Computed values

Calculations on gaseous TaCl5(SMe2)⁻ (doublet, anion of: pentachloro(dimethyl sulfide)tantalum) with ωB97X-D3(BJ) yield a largest Cl–Ta–S bond angle of 179 deg.